Calculated properties

formula	space group	case	functional	average distance between As and its 6 nearest neighbours [angstrom]
Ta2AsP	Imm2, orthorhombic	3/3 superlattice	r²SCAN	2.600